Computed values

[transition-state theory on ωB97M-V//r²SCAN+rVV10] a-Si₃N₄ with 4.3 NH₂/nm² and 4.3 NH/nm², reaction N-H* + Ru(EtCp)2 → N-Ru(EtCp)* + EtCpH (Ru(EtCp)2 = bis(ethylcyclopentadienyl)ruthenium) at a full inhibitor layer of benzoic acid (bound by PhCOOH + NH2* → C7H5O2* + NH3; 4.3 per nm²), less one molecule per cell,, 1.16 nm² cell, gas at 10 Pa (remark: not checked against measurements; from a constrained structure, not a true saddle; its edge-sharing tetrahedra may be unusually reactive; one patch of a glass that a learned potential made; the final products' energy is unknown; the slab has a lower form; with estimated vibrations): log10 of the site-normalised net rate (s⁻¹) at 150 °C, parallel reactions not considered = -57.0, log10 of the site-normalised net rate (s⁻¹) at 250 °C, parallel reactions not considered = -46.4, log10 of the site-normalised net rate (s⁻¹) at 350 °C, parallel reactions not considered = -39.1
[transition-state theory on r²SCAN+rVV10] clean ruthenium (0001) surface, reaction MoCl5 → MoCl4* + Cl* at a full inhibitor layer of acetylacetone (enol) (bound by Hacac → C5H7O2* + ½ H2; 2.5 per nm²), less one molecule per cell,, 1.57 nm² cell, gas at 10 Pa (remark: not checked against measurements; with estimated vibrations): log10 of the site-normalised net rate (s⁻¹) at 250 °C, parallel reactions not considered = 4.1, log10 of the site-normalised net rate (s⁻¹) at 400 °C, parallel reactions not considered = 4.1, log10 of the site-normalised net rate (s⁻¹) at 550 °C, parallel reactions not considered = 4.0
[transition-state theory on HSE06-D3(BJ)//r²SCAN+rVV10] a-SiO₂ with an OH site density of 4.1 sites/nm², reaction O-H* + MoCl5 → O-MoCl4* + HCl at a full inhibitor layer of 2,2,6,6-tetramethyl-3,5-heptanedione (enol) (bound by Hthd + OH* → C11H19O2* + H2O; 1.4 per nm²), less one molecule per cell,, 1.45 nm² cell, gas at 10 Pa (remark: not checked against measurements; from a constrained structure, not a true saddle; one patch of a glass that a learned potential made; the products lie above the transition state; the slab has a lower form; with estimated vibrations): log10 of the site-normalised net rate (s⁻¹) at 250 °C, parallel reactions not considered = 4.1, log10 of the site-normalised net rate (s⁻¹) at 400 °C, parallel reactions not considered = 4.0, log10 of the site-normalised net rate (s⁻¹) at 550 °C, parallel reactions not considered = 3.6
[transition-state theory on r²SCAN+rVV10] a-Al₂O₃ with an OH site density of 7.2 sites/nm², reaction O-[C4H12NSi]* + MoCp2H2 → O-MoH(C5H5)2* + [C4H12NSi]H (MoCp2H2 = bis(cyclopentadienyl)dihydridomolybdenum) at a full inhibitor layer of bis(dimethylamino)dimethylsilane (bound by SiMe2(NMe2)2 + H* → SiC4H12N* + C2H7N; 1.8 per nm²), 1.11 nm² cell, gas at 10 Pa (remark: not checked against measurements; from a constrained structure, not a true saddle; one patch of a glass that a learned potential made; the separated products may be too high; the slab has a lower form; the true top may be higher; with estimated vibrations): log10 of the site-normalised net rate (s⁻¹) at 150 °C, parallel reactions not considered = -28.6, log10 of the site-normalised net rate (s⁻¹) at 250 °C, parallel reactions not considered = -23.3, log10 of the site-normalised net rate (s⁻¹) at 350 °C, parallel reactions not considered = -19.7